DFT results

r2SCAN+SOC run on TaW2Mo5 in I4/mmm, Zr substituting for W, 1 in 8 (remark: doubtful: it includes the strain energy of another functional's geometry) finished: energy of substitution = 0.0 eV
mBEEF run on dimagnesium carbide in Fm-3m, Se replacing C (SeC), 1-in-16 replacement finished: energy of substitution = 0.3 eV
rev-vdW-DF2 run on hafnium diboride in P-3m1, Al replacing B (AlB), 1-in-36 replacement (remark: doubtful: it includes the strain energy of another functional's geometry) finished: energy of substitution = 3.8 eV
r2SCAN+D4 run on HgI2Cl in P1, Se replacing I (SeI) (site 3 of 4), 1-in-16 replacement (remark: doubtful: it includes the strain energy of another functional's geometry) finished: energy of substitution = 1.4 eV
MACE-MPA-0 (machine-learned potential) run on Ba2LaPd4Sn3 in C222, Ca replacing Ba (CaBa), 1-in-6 replacement finished: energy of substitution = 0.2 eV
HSE06 run on ordered HgS0.25Se0.75 in Pmn21, Te replacing Se (TeSe) (site 2 of 2), 1-in-12 replacement (remark: doubtful: it includes the strain energy of another functional's geometry) finished: energy of substitution = 0.2 eV
r²SCAN run on HgZn2Te3 in C2, Ag replacing Hg (AgHg), 1-in-4 replacement finished: energy of substitution = 0.5 eV
optB88-vdW run on Ta4MoSSe9 in Cm, Sb replacing Se (SbSe) (site 9 of 9), 1-in-27 replacement (remark: doubtful: it includes the strain energy of another functional's geometry) finished: energy of substitution = 1.9 eV
r²SCAN run on Rh2NiZn4 in I4/mmm, Ga replacing Zn (GaZn), 1-in-16 replacement finished: energy of substitution = -0.6 eV
HSE06 run on TiW in R3, V substituting for Ti (12-fold site), 1 in 16 finished: energy of substitution = 0.1 eV
r²SCAN run on Pt2Ge in P31m, Ru replacing Pt (RuPt) (11-fold site), 1-in-18 replacement (remark: doubtful: it includes the strain energy of another functional's geometry) finished: energy of substitution = 1.0 eV
WC run on ordered PbS0.4Te0.6 in C2/m, Se replacing Te (SeTe) (site 1 of 2), 1-in-9 replacement (remark: doubtful: it includes the strain energy of another functional's geometry) finished: energy of substitution = -0.3 eV
HSE06 run on LaNi6Si4 in P-6m2, Bi replacing Si (BiSi) (9-fold site), 1-in-12 replacement finished: energy of substitution = 2.2 eV
mBEEF run on Yb3Si5 in P31m, In substituting for Si (3-fold site), 1 in 15 (remark: doubtful: it includes the strain energy of another functional's geometry) finished: energy of substitution = 1.0 eV
optPBE-vdW run on Hf3Zr2CN4 in I4/mmm, Bi replacing Zr (BiZr), 1-in-10 replacement (remark: doubtful: it includes the strain energy of another functional's geometry) finished: energy of substitution = 7.2 eV
r²SCAN run on Hf3Zn3N in Fd-3m, Sr replacing Hf (SrHf), 1-in-12 replacement finished: energy of substitution = 2.4 eV
r²SCAN run on MgHg2STe2 in Cm, Cl replacing Te (ClTe) (next to 3 Hg and 1 Mg), 1-in-12 replacement finished: energy of substitution = -0.6 eV
SevenNet-0+D3(BJ) (machine-learned potential) run on ordered Mg0.875Zn0.125O in Cm, F replacing O (FO) (site 3 of 8), 1-in-32 replacement finished: energy of substitution = -0.3 eV
r2SCAN+D3(BJ) run on CdI2-type silicon disulfide, vanadium replacing Si, 1-in-9 replacement finished: energy of substitution = -0.4 eV
LDA run on MgPt7 in Fm-3m, Ag substituting for Pt (next to 12 Pt), 1 in 28 (remark: doubtful: it includes the strain energy of another functional's geometry) finished: energy of substitution = 0.6 eV
optB86b-vdW run on MgPt3 in Cmmm, Cd replacing Mg (CdMg), 1-in-8 replacement (remark: doubtful: it includes the strain energy of another functional's geometry) finished: energy of substitution = 1.3 eV
r2SCAN+SOC run on Ta4Cr2C3 in P3m1, Nb replacing Ta (NbTa) (site 4 of 4), 1-in-16 replacement (remark: doubtful: it includes the strain energy of another functional's geometry) finished: energy of substitution = 0.2 eV
rVV10 run on Sn4S3Se3Te2 in Pm, P substituting for S (site 3 of 3), 1 in 6 finished: energy of substitution = 1.2 eV
GGA-PBEsol run on Rb2CaZnF6 in Fm-3m, Br replacing F (BrF), 1-in-24 replacement finished: energy of substitution = 3.3 eV